First-principles data

Compound & Case & Method & Remark & Result \\
\hline
dissociation of adsorbed CH₃ into adsorbed CH₂ and H on Mo(110) with 7.1 preadsorbed CH₃ per nm² & 1.12 nm² cell & harmonic transition-state theory on r²SCAN+rVV10//rev-vdW-DF2 & the same calculation in rev-vdW-DF2 missed its lab check on clean surfaces' barriers; the layer rearranges into a higher form than its reference, and a lower one may exist & log10 of the backward rate constant in s⁻¹ (300 °C, per site at unit coverages) 3.6 \\
the reaction Al(C2H5)2* + ScI3* → Al(C2H5)2I* + ScI2* on Al/Sc-terminated Al3Sc(111) & - & harmonic transition-state theory on RPBE//rev-vdW-DF2 & an adsorbate has partly split; a lower path, on which other bonds change too, may exist & log10 of the backward rate constant in s⁻¹ (300 °C, per site at unit coverages) 7.7 \\
MoOCl₄* + SiCl₃* -> MoOCl₃* + SiCl₄* on Si-terminated tetragonal MoSi₂ (112) & - & harmonic transition-state theory on rev-vdW-DF2 & this method missed its lab check on barriers; a lower path, on which other bonds change too, may exist; a much lower path may exist; further bonds break past the saddle & log10 of the backward rate constant in s⁻¹ (300 °C, per site at unit coverages) -2.4 \\
the reaction CuI* + B* → Cu* + BI* on Cu(111) & - & harmonic transition-state theory on r²SCAN+rVV10//rev-vdW-DF2 & the same calculation in rev-vdW-DF2 missed its lab check on barriers; the saddle is only one stage's, and another may be higher; DFT didn't follow the whole path & log10 of the backward rate constant in s⁻¹ (300 °C, per site at unit coverages) 12.5 \\
the reaction 2 NH2* → NH3* + NH* on N/Ti-terminated TiN(100) & - & harmonic transition-state theory on optB88-vdW//rev-vdW-DF2 & the same calculation in rev-vdW-DF2 missed its lab check on barriers; a lower minimum than the products' lies just after the saddle & log10 of the backward rate constant in s⁻¹ (300 °C, per site at unit coverages) 13.1 \\
surface dissociation step C₂H₆* + * → C₂H₅* + H* on Co/Si-terminated CoSi₂(110) & - & harmonic transition-state theory on RPBE//rev-vdW-DF2 & - & log10 of the backward rate constant in s⁻¹ (300 °C, per site at unit coverages) 6.4; log10 of the reaction probability per collision from the gas (300 °C) -13.2 \\
TiI₄* + AlI₃* -> AlI₄* + TiI₃* on γ-TiAl(110) with Al termination & - & harmonic transition-state theory on optB88-vdW//rev-vdW-DF2 & the same calculation in rev-vdW-DF2 missed its lab check on barriers; close to its periodic image, so may depend on the cell's size; only an estimate, as no saddle converged; a reactant or product has no intact minimum & log10 of the backward rate constant in s⁻¹ (300 °C, per site at unit coverages) 7.3 \\
fragmentation of surface-bound Mo(HCl)NCl₂ into surface-bound MoNCl₂ and HCl on the (001) face of beta-Mo₂N terminated by molybdenum and nitrogen & - & harmonic transition-state theory on r²SCAN+rVV10//rev-vdW-DF2 & the same calculation in rev-vdW-DF2 missed its lab check on barriers & log10 of the backward rate constant in s⁻¹ (300 °C, per site at unit coverages) 10.9 \\
dissociation of Al(CH₃CH(CH₂)CH₃)3Cl* into Al(CH₃CH(CH₂)CH₃)3* and Cl* on Al/Ir-terminated IrAl(110) & - & harmonic transition-state theory on rev-vdW-DF2 & this method missed its lab check on barriers; the barrier may be far too high, as the path may not begin at the reactant's lowest pose; only an estimate, as no saddle converged & log10 of the backward rate constant in s⁻¹ (300 °C, per site at unit coverages) 3.9 \\
WOBr₃* → WOBr₂* + Br* on W(110) & - & harmonic transition-state theory on optB88-vdW//rev-vdW-DF2 & the same calculation in rev-vdW-DF2 missed its lab check on barriers; the barrier may be too low, as DFT didn't follow the whole path; the path may not begin at the reactant's pose; DFT didn't follow the whole path & log10 of the backward rate constant in s⁻¹ (300 °C, per site at unit coverages) 8.4 \\
SiH₂Cl₂* → SiH₂Cl* + Cl* on Co(0001) & - & harmonic transition-state theory on rev-vdW-DF2 & this method missed its lab check on barriers; it probably has a faster way to split; only an estimate, as no saddle converged; a reactant or product has no intact minimum & log10 of the backward rate constant in s⁻¹ (300 °C, per site at unit coverages) -6.1 \\
reaction AlH(Me-amd)* → Al(Me-amd)* + H* on Al/Co-terminated CoAl(110) & Me-amd: N,N'-dimethylacetamidinate & harmonic transition-state theory on RPBE//rev-vdW-DF2 & - & log10 of the backward rate constant in s⁻¹ (300 °C, per site at unit coverages) 12.2 \\
surface dissociation step AlHF* + * → AlH* + F* on Al/Rh-terminated RhAl(110) & - & harmonic transition-state theory on rev-vdW-DF2 & this method missed its lab check on barriers & log10 of the backward rate constant in s⁻¹ (300 °C, per site at unit coverages) 11.3 \\
the reaction SiClI2* → SiClI* + I* on Si-terminated PtSi(011) (axes b < a < c) & - & harmonic transition-state theory on rev-vdW-DF2 & this method missed its lab check on barriers; further bonds break past the saddle & log10 of the backward rate constant in s⁻¹ (300 °C, per site at unit coverages) 11.1 \\
adsorbed AlH₃I + adsorbed Cu → adsorbed AlH₂I + adsorbed CuH on Al-terminated θ-CuAl₂(001) & - & harmonic transition-state theory on RPBE//rev-vdW-DF2 & - & log10 of the backward rate constant in s⁻¹ (300 °C, per site at unit coverages) 11.0 \\
fragmentation of adsorbed Ru(PF₃)₄ into Ru(PF₃)₃ and PF₃ adspecies on Al-terminated RuAl(100) & - & harmonic transition-state theory on RPBE//rev-vdW-DF2 & an adsorbate has partly split & log10 of the backward rate constant in s⁻¹ (300 °C, per site at unit coverages) -15.7 \\